Calculated properties

compound & symmetry & case & theory & remark & result \\
\hline
a-InGaZnO (In:Ga:Zn = 3:1:2) & - & Ga atom (bonded to 4 O at 1.84 to 1.88 Å) (the higher in coupling of 2 such), quenched, defect-free, sample ID 4 & r2SCAN with semicore states & such values missed their lab check; a learned potential made the glass & ⁷¹Ga C_Q 11.1 MHz \\
the gas-phase dissociative ionization e⁻ + TaF5(PH3) → TaF5 + PH3⁺ + 2 e⁻ & - & - & PBE0-D3(BJ)//ωB97X-D3(BJ) & not checked against measurements & 0 K thermochemical limit for the reaction 10.30 eV \\
HI/TaSi2(10-12) (Si-terminated) & - & - & optB88-vdW//rev-vdW-DF2 & the same calculation in rev-vdW-DF2 missed its lab check on binding energies & ΔG of adsorption at 200 °C and a pressure of 10 Pa, harmonic adsorbate model 0.66 eV; ΔG of adsorption at 300 °C and a pressure of 10 Pa, harmonic adsorbate model 0.88 eV; ΔG of adsorption at 400 °C and a pressure of 10 Pa, harmonic adsorbate model 1.09 eV \\
hydrogen interstitial close to the amorphous HfO2/amorphous InGaZn4O7 interface & - & site in a-HfO2 at 2.7 Å from interface no. 1, bound to 1 O in the +1 state and to 1 Ga plus 1 Zn in the -1 state & HISS & one site in one model; one charge is only metastable; the same calculation in HSE06 missed its lab check & +1/0 trap level above the valence band edge of amorphous InGaZn4O7 6.40 eV \\
amorphous Si3N4 with 4.3 NH2 and 4.3 NH per nm² & - & inhibitor layer of trichloro(propyl)silane (bound by Si(nPr)Cl3 + H* → SiC3H7Cl2* + HCl), 1.16 nm² cell, 0.9 molecules per nm² & r2SCAN+rVV10 & one patch of a glass that a learned potential made; sensitive to the site; the slab has a lower form & mean Si-N bond length to the surface 1.66 Å; mean Q_Bader of a molecule's largest adsorbed fragment 0.75 e; inhibitor-induced change in the dipole moment of the cell, relative to the uninhibited surface, positive if its positive end points away from the surface -0.27 e Å \\
amorphous In-Zn oxide (In:Zn = 1:3) & - & nearest metal to an H on metal at an O vacancy holding one H (charge -1; with two electrons trapped on metals) & HSE06 on r2SCAN geometries & such values missed their lab check; a learned potential made the glass; most sites may ionize in a larger cell; some sites include a lasting rearrangement of the glass; most sites are probably less stable than at charge +1 & site-averaged magnitude of the ⁶⁷Zn NMR quadrupolar coupling C_Q (8 such Zn sites) 23.1 MHz; unsigned ⁶⁷Zn QCC (C_Q), min. over 8 Zn sites 14.7 MHz; unsigned ⁶⁷Zn QCC (C_Q), max. over 8 Zn sites 34.9 MHz; standard deviation (1σ) of the magnitude of the ⁶⁷Zn quadrupolar coupling constant C_Q over 8 Zn sites 7.0 MHz \\
gas-phase dissociative ionization e⁻ + Y(MeCp) → Y⁺ + MeCp + 2 e⁻ & - & - & ωB97M-V//ωB97X-D3(BJ) & not checked against measurements; a ground state's spin is unsure; spin-contaminated & 0 K thermochemical limit for the reaction 10.14 eV \\
amorphous Ta2O5 surface with an OH density of 4.7 nm⁻² & - & reaction O-H* + MoO2(acac)2 → O-MoO(OH)(acac)2* (MoO2(acac)2 = bis(acetylacetonato)dioxomolybdenum), supercell area 1.27 nm², p_gas = 10 Pa & transition-state theory on HSE06-D3(BJ)//r2SCAN+rVV10 & r2SCAN+rVV10 missed its lab check on sticking probabilities; one patch of a glass that a learned potential made; the slab has a lower form; with estimated vibrations & decadic logarithm of the rate coefficient in s⁻¹ for reaction out of the adsorbed state at 250 °C 1.4 \\
bare (110) face of molybdenum & - & reaction Ru(EtCp)2 → C14H17Ru* + H* (by C-H scission; Ru(EtCp)2 = bis(ethylcyclopentadienyl)ruthenium) at a full inhibitor layer of (dimethylamino)trimethylsilane (bound by SiMe3(NMe2) → SiC5H14N* + ½ H2; 2.0 per nm²), supercell area 1.54 nm², p_gas = 10 Pa & transition-state theory on r2SCAN+rVV10 & not checked against measurements; the inhibitors move aside, over an unknown barrier; with estimated vibrations & Arrhenius activation energy referenced to the adsorbed state at 250 °C 1.01 eV; log10 of the pre-exponential factor for the reaction from the adsorbed state in s⁻¹ at 250 °C 12.9; decadic logarithm of the rate coefficient in s⁻¹ for reaction out of the adsorbed state at 250 °C 3.2; log kb (base 10, backward reaction, s⁻¹) at 250 °C 2.6; log10 of the probability of reaction per gas-surface collision at 250 °C -8.6 \\
La5RuPb3 & P6_3/mcm & crystal structure from r2SCAN & r2SCAN + Boltzmann transport with a constant relaxation time & this method missed its lab check on Hall coefficients for a constant mean free path; the mean Hall coefficient's sign depends on the scattering that is assumed; so anisotropic that a polycrystal's value can lie far from the mean & ordinary low-field Hall coefficient RH for B ∥ a at 295 K (negative for electrons) -4.32 ×10⁻¹⁰ m³/C; weak-field ordinary Hall constant at 295 K for a c-axis field (positive if hole-like) -0.894 ×10⁻¹⁰ m³/C; directional mean of the ordinary Hall coefficient for ωcτ ≪ 1 at 295 K (RH < 0 for electrons) -3.18 ×10⁻¹⁰ m³/C \\
the reaction 1/2 [Cu(iPr-amd)]2(g) + 3/2 [AlCl3]2(g) + 11/2 H2(g) → CuAl2(s) + AlH2(iPr-amd)(g) + 9 HCl(g) & - & iPr-amd: N,N'-diisopropylacetamidinate & ωB97M-V with measured sublimation enthalpies and rev-vdW-DF2's formation energy of the solid & this method missed its lab check & enthalpy change of the reaction at 298 K 9.72 eV \\
clean Si(001)-2×1, strained by +1.5% in its plane & - & reaction P (adatom) + Si (top layer) → P (top layer) + Si (adatom) (an adatom's exchange into the top layer), 2.44 nm² cell & transition-state theory on rev-vdW-DF2//r2SCAN+rVV10 & not checked against measurements; a bare dimer is flat rather than buckled in some state; on this stretched face a flat dimer may be lower & base-10 logarithm of the barrier-crossing rate constant in s⁻¹ at 400 °C 6.8; base-10 logarithm of the barrier-crossing rate constant in s⁻¹ at 600 °C 8.2; base-10 logarithm of the barrier-crossing rate constant in s⁻¹ at 800 °C 9.1; base-10 logarithm of the barrier-crossing rate constant in s⁻¹ at 1000 °C 9.7 \\
diamond cubic Si & Fd-3m & C on Si's site next to Sb on Si's site, charge 0, spin 1/2, about C3v symmetry, nucleus: Sb with 3 Si at 2.57 to 2.58 Å and 1 C at 2.58 Å, part of the defect, 2.58 Å from the atom with the most spin & HSE06 & the isotropic part lacks core polarization & ¹²¹Sb Fermi contact hyperfine constant 2937 MHz; axial component (A∥ − A_iso)/2 of the antimony-121 hyperfine tensor 43.5 MHz \\
gaseous HfCl(NMe2)2 & - & name: chlorobis(dimethylamido)hafnium & ωB97M-V//ωB97X-D3(BJ) & - & Hf 5d AO contribution to the ionized MO (vertical ionization) 61 %; Hf 6s AO contribution to the ionized MO (vertical ionization) 33 %; fraction of the vertically ionized orbital outside the occupied free-atom shells 5 %; root-mean-square radius of the orbital emptied on vertical ionisation 1.7 Å \\
a-InGaZnO (In:Ga:Zn = 1:1:2) & - & In atom (bonded to 6 O; 3.83 Å from the defect) at an O vacancy (charge +2; the missing O was bonded to 3 In and 1 Zn; nearest metals In at 2.1 Å, In at 2.2 Å, Zn at 2.4 Å, In at 2.8 Å and Zn at 3.5 Å) & r2SCAN & such values missed their lab check, which had only other elements; a learned potential made the glass; includes a lasting rearrangement of the glass & ¹¹⁵In quadrupolar coupling constant C_Q 172 MHz; ηQ 0.28 \\
perovskite SrTiO3 & - & (001) film at +0.5% biaxial strain, space group Ima2, pseudocubic axes a ≤ b & PBEsol & not checked against measurements; its symmetry isn't settled & cell parameter a 3.912 Å; b-axis lattice constant 3.912 Å; lattice constant c 3.870 Å; V per formula unit 59.23 Å^3; mean octahedron–anion–octahedron bond angle 170.2 ° \\
gaseous Ru(CO)2(N2) & - & name: dicarbonyl(dinitrogen)ruthenium & ωB97M-V without VV10//ωB97X-D3(BJ) & not checked against measurements & mean static electronic polarisability 13.4 Å^3 \\
gaseous SiMe2(iPr) & - & name: isopropyldimethylsilicon & B2GP-PLYP-D3(BJ)//ωB97X-D3(BJ) & - & adiabatic electron affinity Eea 0.90 eV \\
CH3CHCO adsorbate on Co(0001) & - & - & detailed balance with unit sticking on r2SCAN+rVV10//rev-vdW-DF2 & the same calculation in rev-vdW-DF2 missed its lab check on binding energies & log10(kd/s⁻¹) for desorption at 200 °C 0.7; log10(kd/s⁻¹) for desorption at 300 °C 3.7; log10(kd/s⁻¹) for desorption at 400 °C 5.8 \\
a-SiO_x with x = 1.75 (simulation cell: Si40O70) & - & reaction Si-O + H2O → Si-OH + H-O of one molecule with one Si-O bond, one bond chosen as representative, 1.63 Å long, coordination 4 O at the attacked Si and 2 Si at the leaving O, angle at that O 139° & PBE0-D3(BJ) on r2SCAN+rVV10 geometries & the glass is a bond-switching model; the highest of 2 saddles; a higher saddle may lie on the way & calculated Eg(Γ) at the transition state 6.55 eV \\
short-circuited Ir/o-ZrO2/Ir heterostructure (polar Pca2_1 phase, all layers (111)-oriented) & - & 6 cation planes thick, fcc Ir strained to fit the film, abrupt single-domain model, polarization counted from cubic fluorite, planes counted from the interface that the polarization points away from & r2SCAN+rVV10 & not checked against measurements & layer-resolved density of states at EF for cation layer 1 0.040 per eV per cation; layer-resolved density of states at EF for cation layer 2 0.0023 per eV per cation; layer-resolved density of states at EF for cation layer 3 0.00012 per eV per cation; layer-resolved density of states at EF for cation layer 4 0.00015 per eV per cation; layer-resolved density of states at EF for cation layer 5 0.0027 per eV per cation; layer-resolved density of states at EF for cation layer 6 0.053 per eV per cation \\
Sn-doped tetragonal Hf0.5Zr0.5O2 (P42/nmc) with 37.5% of the cation sites substituted & - & cell and ions relaxed to zero stress, single Sn12Hf10Zr10O64 SQS cell & PBEsol & the same calculation in r2SCAN+rVV10 missed its lab check; the cell is held, and may deform if free; linear only in small fields & mean static relative permittivity at constant strain 55.1; ε_min^S (static, smallest principal value) 16.7; intermediate principal component of the static permittivity tensor (clamped) 56.5; highest principal static k value at fixed strain 92.1 \\
gas-phase reaction SiF3(dmae) → SiF3 + dmae & - & dmae: 2-dimethylaminoethoxo & a collision-limit estimate on PBE0-D3(BJ) & not checked against measurements & upper-bound log10 k(p→∞) at 200 °C, with k in s⁻¹ -34.8; upper-bound log10 k(p→∞) at 300 °C, with k in s⁻¹ -25.1; upper-bound log10 k(p→∞) at 400 °C, with k in s⁻¹ -18.3 \\
monoclinic hafnia & - & substitutional N on the O site, charge 0, spin 1/2, on the O site with 3 Hf at a mean 2.08 Å, about C1 symmetry, nucleus: O with 4 Hf at 2.14 to 2.26 Å, 2.95 Å from the atom with the most spin & r2SCAN on HSE06 geometries & this charge is never the stable one; in a test radical the isotropic part was over 25% off the all-electron value & Fermi contact hyperfine coupling a_iso of ¹⁷O -5.98 MHz; A_dip(¹⁷O) (A∥ = A_iso + 2A_dip) -2.87 MHz \\
aqueous cleavage of the Hf-N bond of Hf(NH2)3-NHHf(NH2)3 (a cluster model of a nitrogen-rich nitride of Hf) by F⁻ & - & 3 added explicit waters, c(etchant) = 1 mol/L, via initial addition of the new group to the metal & r2SCAN-D4/SMD//B3LYP-D4 & this method missed its lab check; includes the metal's uptake of water; the metal may hold too few waters; forms with a further bridge, which can be much lower, were left out & ΔG(separated reactants → reactant complex) at 25 °C -255.7 kJ/mol; relative Gibbs energy of TS1 (Hf-F formation, 25 °C, separated reactants taken as zero) -232.8 kJ/mol; Gibbs free energy of the intermediate (bond intact, new non-water ligand on the metal) relative to the separated reactants at 25 °C -294.9 kJ/mol; ΔG_TS2 relative to the free reactants (Hf-N breaking, T = 25 °C) -261.2 kJ/mol; Gibbs free energy change from the separated reactants to the product complex at 25 °C -293.7 kJ/mol \\
the reaction CHNH* → HCN* + H* on Si-terminated IrSi(011) (axes b < a < c) & - & - & r2SCAN+rVV10//rev-vdW-DF2 & the same calculation in rev-vdW-DF2 missed its lab check & activation energy (Ea) relative to the adsorbed reactant state 1.74 eV \\
adsorbed CO on the (10-15) surface of ruthenium & - & lateral cell area: 1.35 nm² & r2SCAN+rVV10//rev-vdW-DF2 & the surface itself rearranges & mean energy of adsorption per adsorbed species at 16.2 nm⁻² (more negative = stronger binding, zero = unbound) -1.58 eV \\
wurtzite Al0.67Sc0.33N with Ti on 6.25% of the cation sites and compensating vacancies on 2.08% of the cation sites & - & stress-free, one quasi-random Al28Sc16Ti3N48 cell, uniform polarization reversal through the layered hexagonal structure & r2SCAN+rVV10 & - & volume per cation site (TS) 22.27 Å^3; c/a ratio at the saddle point 1.294; calculated band gap (at the transition state) 1.77 eV \\
non-polar orthorhombic (Pbcn) HfO2 with Al on 3.12% of the cation sites and Nb on 3.12% of the cation sites & - & stress-free, one quasi-random Hf30AlNbO64 cell & HSE06 on r2SCAN+rVV10 geometries & not checked against measurements & ΔE vs. Pca2_1 -23.8 meV per formula unit \\
a-InGaZnO (In:Ga:Zn = 5:1:6) & - & H that isn't a hydroxyl's at interstitial H (charge 0; with a neutral H atom or a hole on O) & LAK on r2SCAN geometries & a learned potential made the glass; such forms are almost never the stable ones; most sites ionize in HSE06 & ¹H hyperfine Fermi contact term (10-site average) 588 MHz; minimum isotropic ¹H HFCC across 10 sites 293 MHz; maximum isotropic hfc constant for ¹H (10 sites) 899 MHz; standard deviation (1σ) of the ¹H isotropic hyperfine coupling constant over 10 sites 188 MHz \\
the aqueous oxidation of the Ge-Si bond of Ge(SiH3)(OH)2-SiH3 (a cluster model of SiGe) by HO2⁻ & - & 2 further explicit waters, etchant at 1 mol/L, multistep oxidation & PBE0-D3(BJ)/SMD//B3LYP-D4 & this method missed its lab check; another path, with a much lower barrier, may be taken instead; ωB97M-V's barriers for Ge and SiGe are far above those from measured etch rates & free energy of activation ΔG_act (25 °C, max. rise from reactants or any prior minimum) 37.4 kJ/mol; log10 k (Eyring, per bond, k in s⁻¹, 25 °C, 1 M etchant) 6.2 \\
diamond-cubic germanium & Fd-3m & substitutional Y, spin-polarized, total moment 0 μB at charge state +1 and 1 μB at charge state 0 & HSE06 & it has rearranged away from the named sites; one charge is never the lowest (negative U) & (0/+) thermodynamic transition level above the valence band edge 0.05 eV; (0/+) thermodynamic transition level below the conduction band edge 0.74 eV \\